Computed values

rVV10 predicts that a neutral W-on-Se antisite (site 1 of 3) in NbWSe3Te in P3m1 (24-atom cell) has an average displacement of first-nearest-neighbor atoms away from the defect site of -0.165 angstrom and a maximum change in position of a host atom of 0.166 angstrom.